DFT results

| Compound | Space group | System | Theory | Mean atomic volume [Å^3/atom] |
|---|---|---|---|---|
| tetragonal ordered Mg0.5Zn0.5O | P-4m2 | 4.5 GPa | DFT-PBEsol | 11 |